| compound | space group | system | theory | defect formation energy ΔH_D,q (q = 0, E_F = E_V) [eV] | defect formation energy ΔH_D,q (q = -1, E_F = E_V) [eV] |
|---|---|---|---|---|---|
| tetragonal AgCu2PSe4 | I-42m, tetragonal | V_Cu, in the growth that favours it most | r2SCAN with HSE06 band edges | 0.27 | 0.32 |